DFT results

compound & space group & system & theory & result \\
\hline
monoclinic nickel tungstate(010) surface & P2$_{1}$/c, no. 14 & slab thickness = 7.0 Å & BEEF-vdW & ionization energy 7.16 eV \\
monoclinic ZrSe$_{2}$I$_{2}$ & C2/m, no. 12 & - & HSE03+SOC & computed E$_{g}$^dir 1.678 eV \\